r²SCAN run on LaPt₃Au₉ intermetallic (space group C2/m) finished: average Bader charge of La = 1.88 e, average Bader charge of Pt = -0.23 e, average Bader charge of Au = -0.13 e